DFT results

amorphous InGaZnO4 (cooled at 3 K/ps), O atom (bonded to 2 In, 1 Ga and 1 Zn at 1.97 to 2.26 Å), defect-free, quenched sample 1; LAK on r2SCAN geometries (remark: such values missed their lab check; a learned potential made the glass); ¹⁷O C_Q: 1.62 MHz